Simulation summary

Q: What does PBE+D3(BJ) give for the Sn_Ga defect (site 4 of 4) in Ga4PAs3 (space group #160) (biaxial ε_∥ = -0.5% in (0001) ({111} in cubic indices), 1/16 substitution) (remark: doubtful: it includes the strain energy of another functional's geometry)?
A: The substitution energy is 1.3 eV.

Task: estimate the r2SCAN result for Br substituting for Te (next to 4 Hg) in CdHg2Te3 (space group P3m1) (1 in 12) (remark: doubtful).
Answer: substitution energy 0.0 eV

Task: estimate the MACE-MPA-0 (machine-learned potential) result for Sb substituting for Te (next to 1 Cd and 3 Mg) in CdMgTe2 (space group P3m1) (1 in 18).
Answer: substitution energy 1.4 eV

Task: estimate the MACE-MPA-0+D3(BJ) (machine-learned potential) result for the Cd_Ga defect in In3GaO6 (space group #146) (1 out of 4).
Answer: substitution energy 2.8 eV

Q: What does LDA give for the Br_S defect in Cd3SeS2 (space group #44) (1 out of 10) (remark: doubtful: it includes the strain energy of another functional's geometry)?
A: The substitution energy is 0.7 eV.

Q: What does r2SCAN give for the Ge_Al defect in In2Ga2AlSb5 (space group #160) (1 out of 4)?
A: The substitution energy is 1.2 eV.

Task: estimate the PBEsol result for the Si_Al defect (5-fold site) in BaAl4 (space group #139) (1 out of 20).
Answer: substitution energy -0.1 eV

Q: What does PET-OMAD-S (machine-learned potential) give for the P_Se defect (site 2 of 4) in 4Hc-tantalum diselenide (1 out of 24) (remark: doubtful: it includes the strain energy of another functional's geometry)?
A: The substitution energy is 1.3 eV.

Q: What does r2SCAN give for Pb substituting for Al in C15 CaAl2 (space group Fd-3m) (1 in 16)?
A: The substitution energy is 0.2 eV.

Task: estimate the SevenNet-l3i5 (machine-learned potential) result for the N_O defect (site 1 of 4) in SrPbGeO4 (space group #19) (1 out of 16).
Answer: substitution energy 4.6 eV

Q: What does SevenNet-l3i5 (machine-learned potential) give for Se substituting for Te (site 1 of 4) in Cd3HgTe4 (space group R3m) (1 in 16)?
A: The substitution energy is -0.2 eV.

Task: estimate the PBEsol result for the Se_I defect in CsCl-type rubidium iodide (space group #221) (1 out of 16) (remark: doubtful: it includes the strain energy of another functional's geometry).
Answer: substitution energy 2.7 eV

Q: What does PBE give for the W_Ti defect in B2 TiRu (space group #221) (1 out of 16) (remark: doubtful)?
A: The substitution energy is 1.8 eV.

Q: What does r2SCAN give for Ag substituting for Cr in a sheet of CrSiTe3 (1 in 6) (remark: doubtful)?
A: The substitution energy is 1.8 eV.

Q: What does r2SCAN give for N substituting for O (site 1 of 3) in TiV3O8 (space group Cmmm) (1 in 16) (remark: doubtful: it includes the strain energy of another functional's geometry)?
A: The substitution energy is 3.1 eV.

Q: What does RPBE+D3 give for the P_S defect in 1T-SnSSe (1 out of 9) (remark: doubtful: it includes the strain energy of another functional's geometry)?
A: The substitution energy is 1.9 eV.

Task: estimate the r2SCAN result for Sn substituting for Sb in rhombohedral Sb (space group R-3m) (1 in 32).
Answer: substitution energy 0.0 eV

Q: What does SevenNet-0 (machine-learned potential) give for the Ti_Bi defect in bismuth oxyselenide (Bi2O2Se) (space group #139) (1 out of 10)?
A: The substitution energy is -3.0 eV.

Task: estimate the PBE result for the P_C defect in In2CTe (space group #160) (1 out of 7).
Answer: substitution energy -2.6 eV

Task: estimate the PBE result for Ti substituting for Nb in C15 NbCr2 (space group Fd-3m) (1 in 8).
Answer: substitution energy -0.4 eV

Task: estimate the PET-OMat-S (machine-learned potential) result for Mo substituting for W in W2B (space group I4/mcm) (under -2% of biaxial strain in the (001) plane, 1 in 16).
Answer: substitution energy -0.2 eV

Task: estimate the revPBE result for Sn substituting for Al in GaAlSb2 (space group R3m) (1 in 7) (remark: doubtful: it includes the strain energy of another functional's geometry).
Answer: substitution energy 0.6 eV

Q: What does PBE+D3(BJ) give for the I_Se defect (site 1 of 7) in WMo3SSe7 (space group #156) (1 out of 21)?
A: The substitution energy is 1.3 eV.

Q: What does MACE-MPA-0 (machine-learned potential) give for the P_C defect in Si2CGe (space group #186) (1 out of 8)?
A: The substitution energy is -0.5 eV.

Task: estimate the PET-OMat-S (machine-learned potential) result for Ti substituting for Zr in ZrNb2CN2 (space group C2/m) (1 in 5).
Answer: substitution energy 0.2 eV

Q: What does r2SCAN give for the S_O defect in manganese(II,III) oxide (Mn3O4) (space group #141) (1 out of 16) (remark: not the ground state; doubtful: it includes the strain energy of another functional's geometry)?
A: The substitution energy is 2.8 eV.

Task: estimate the PET-MAD-S 1.6 (machine-learned potential) result for Nb substituting for W in tetragonal WSi2 (space group I4/mmm) (1 in 9).
Answer: substitution energy -0.4 eV

Task: estimate the WC result for As substituting for N (site 1 of 3) in GaAl5N6 (space group P31m) (1 in 18) (remark: doubtful: it includes the strain energy of another functional's geometry).
Answer: substitution energy 4.7 eV

Q: What does PBE give for Ga substituting for Al in Ti4AlC2Sb (space group P-6m2) (1 in 4) (remark: doubtful: it includes the strain energy of another functional's geometry)?
A: The substitution energy is -0.2 eV.

Task: estimate the PBEsol result for the Cd_Li defect (site 2 of 6) in Li3Mg2 (space group #156) (1 out of 24).
Answer: substitution energy -0.7 eV

Task: estimate the MACE-MPA-0 (machine-learned potential) result for the S_P defect (next to 6 Os and 3 Zr) in ZrOsP (space group #157) (1 out of 9).
Answer: substitution energy 0.7 eV

Q: What does PW91 give for S substituting for N (site 2 of 2) in B3N2P (space group P3m1) (1 in 8) (remark: doubtful: it includes the strain energy of another functional's geometry)?
A: The substitution energy is 3.4 eV.